When BaPt4Sn12 (Im-3) is calculated with DFT-r2SCAN, the ε$_{2}$^inter(0.5 eV) is 162, the ε$_{2}$^inter(0.75 eV) is 87, the ε$_{2}$^inter(1 eV) is 48, the ε$_{2}$^inter(1.25 eV) is 25, the ε$_{2}$^inter(1.5 eV) is 16 and the ε$_{2}$^inter(2 eV) is 18.

When recoil-free γ-ray resonance absorption by antimony-121 in Pd$_{4}$SnSb (C2/m, monoclinic) is calculated with DFT-r2SCAN, the Sb isomer shift δ (vs. InSb) is 0.44 mm/s, the Sb quadrupole interaction eQV_zz is -7.37 mm/s, the Sb-site V$_{zz}$ is 16.8 ×10²¹ V/m² and the asymmetry parameter of the electric field gradient at Sb is 0.70.

When LaHf$_{2}$CuP$_{4}$ (Cmcm, orthorhombic) is calculated with DFT-r2SCAN, the Drude plasma frequency is 1.77 eV, the RMS Fermi velocity is 4.04 ×10⁵ m/s, the resistivity–mean free path product (ρλ) is 66.9 ×10⁻¹⁶ Ω m², the lowest Drude plasma frequency is 1.67 eV, the plasma frequency along the direction where it is highest is 1.95 eV and the ρλ product along the best axis is 52.8 ×10⁻¹⁶ Ω m².

We ran r2SCAN+rVV10 on FrRbTiSe$_{3}$ (C2/m, monoclinic) and found that its rubidium 4p occupation number per atom is 6.0, its occupied Rb 4p band center relative to the valence band maximum is -10.11 eV, its titanium 3d occupation number per atom is 2.7, its occupied Ti 3d band center relative to the valence band maximum is -1.56 eV, its selenium 4p occupation number per atom is 4.9 and its occupied Se 4p band center relative to the valence band maximum is -1.29 eV.

When Sc2RhCuAl4 (Amm2) is calculated with DFT-r2SCAN, the stiffness coefficient c$_{11}$ is 167 GPa, the stiffness coefficient c$_{12}$ is 97.7 GPa, the stiffness coefficient c$_{13}$ is 67.1 GPa, the stiffness coefficient c$_{22}$ is 192 GPa, the stiffness coefficient c$_{23}$ is 67.0 GPa and the stiffness coefficient c$_{33}$ is 193 GPa.

When Cs$_{2}$AgF$_{6}$ (I4/mmm, tetragonal) is calculated with DFT-HSE06, the theoretical energy gap is 1.98 eV.

When ordered Cs$_{1.5}$Rb$_{0.5}$MoS$_{4}$ (P-3m1, trigonal) is calculated with r2SCAN+rVV10 shifted to the HSE06 gap, the theoretical absorption edge offset above E$_{g}$ is 0.17 eV, the E$_{onset}$ (direct absorption, α = 10/μm) is 2.84 eV, the absorption coefficient at 589 nm from direct transitions is 0.00 per μm and the ideal solar cell efficiency for a 0.5 μm thick absorber with direct absorption only is 7.5 %.

We ran r2SCAN+rVV10 on Gd$_{6}$NiTe$_{2}$ (P-62m, hexagonal) and found that its Ni-site V$_{zz}$ is 6.60 ×10²¹ V/m², its asymmetry parameter of the electric field gradient at Ni is 0.00, its absolute value of eQV_zz/h at the nickel nucleus is 25.8 MHz, its highest zero-field quadrupole resonance frequency of the Ni nuclei is 12.9 MHz, its Te-site V$_{zz}$ is -8.45 ×10²¹ V/m² and its asymmetry parameter of the electric field gradient at Te is 0.00.

When Rb$_{4}$PtP$_{2}$ (R-3m, rhombohedral) is calculated with DFT-HSE06, the theoretical direct band gap is 1.10 eV.

We ran DFT-r2SCAN on Y$_{6}$P$_{5}$F (C2/m, monoclinic) and found that its ε$_{2}$^inter(3 eV) is 7.3 and its ε$_{2}$^inter(5 eV) is 7.6.

When Ag12AlSn3 (P4/mmm) is calculated with DFT-r2SCAN, the shortest Ag–Ag distance is 2.85 Å, the shortest Ag–Al distance is 2.85 Å and the shortest Ag–Sn distance is 2.96 Å.

When Rb$_{2}$PuI$_{6}$ (P-1, triclinic) is calculated with DFT-HSE06, the theoretical energy gap is 1.48 eV.